| Compound | Space group | Case | Theory | Result |
|---|---|---|---|---|
| Cs2TaBr2I4 | C2/m | K_Cs, sublattice concentration 1/8 | r²SCAN | lattice constant a 10.88 Å; lattice constant b 11.69 Å; lattice constant c 7.986 Å; mean distance from the doped site to its 12 nearest neighbours 4.001 Å; change in volume per atom -0.969 % |
| BiSbSe2Te | R3m | Ti_Sb, doped with 25% titanium | r2SCAN+D3(BJ) | lattice constant a 4.148 Å; lattice constant c 29.32 Å; mean distance from the doped site to its 6 nearest neighbours 2.766 Å; change in volume per atom -2.208 % |
| LaIr2GaGe | P4/nmm | - | r²SCAN | lattice constant a 4.224 Å; lattice constant c 10.50 Å |
| Ru2Co3 | Immm | - | r²SCAN | lattice constant a 2.631 Å; lattice constant b 3.609 Å; lattice constant c 12.87 Å; density 10.30 g/cm³; mean distance to the nearest neighbour 2.498 Å; shortest distance between two atoms 2.406 Å |
| RbMo3S3 | P63/m | Mn_Mo, doped with 8.33% manganese | r²SCAN | lattice constant a 9.056 Å; lattice constant c 4.423 Å; mean distance from the doped site to its 10 nearest neighbours 2.587 Å; change in volume per atom -0.446 % |
| Hf2ZrS4Se2 | P3m1 | - | r2SCAN+D3(BJ) | lattice constant a 3.683 Å; lattice constant c 17.95 Å |
| Nb4Mo3Cr | P4/mmm | - | r²SCAN | lattice constant a 3.190 Å; lattice constant c 12.74 Å |
| CoCu7 | P2/m | Ni_Cu (site 4 of 5), sublattice concentration 1/28 | r²SCAN | lattice constant a 4.383 Å; lattice constant b 2.519 Å; lattice constant c 8.393 Å; mean distance from the doped site to its 12 nearest neighbours 2.517 Å; change in volume per atom -0.493 % |